DFT results

MnFe3Ni2 [P4mm], (110) surface, 6.0 Å film by HSE12s → DOS near E_F (about ±0.2 eV) 0.302 states/eV per atom, degree of spin polarisation around E_F 22.75 %, max. atomic spin moment m_s 4.237 Bohr magnetons